AFQMC on cohesion (against r2SCAN) run on KBeSb (P-6m2, hexagonal) finished: auxiliary-field quantum Monte Carlo correction to the cohesive energy = -0.01 eV/atom